Within MS2, TaCu2Al3 in P4/mmm (on the lattice of TaCu2Zn3) is found to have a density of states within about 0.2 eV of the Fermi level of 0.346 states/eV per atom.
Within GGA-PBEsol, Mo2N4TaW in P-3m1 (under 12 GPa) is found to have a density of states within about 0.2 eV of the Fermi level of 0.318 states/eV per atom.
Within r²SCAN+rVV10, luzonite (AsCu3S4) (uniaxially strained by +3% along [100]) is found to have a density of states within about 0.2 eV of the Fermi level of 0.083 states/eV per atom, an energy relative to the unstrained cell of 3.092 meV/atom and a uniaxial stress, positive in tension of 1.858 GPa.
SiV5 in Cmmm was studied in r²SCAN+SOC, where its density of states within about 0.2 eV of the Fermi level equals 0.839 states/eV per atom.